Simulation summary

low-density a-InGaZnO4 (ρ = 5.24 g/cm³), O atom (bonded to 2 Ga and 1 Zn at 1.84 to 1.95 Å), pristine, quenched model 3 by HSE06 on r2SCAN geometries (remark: such values missed their lab check; a learned potential made the glass) => NQCC C_Q for ¹⁷O 5.72 MHz